DFT results

With r2SCAN, we obtain for C3 Ge1 Ta4 (space group R-3m) a shear modulus of 145 GPa and a Young's modulus of 368 GPa.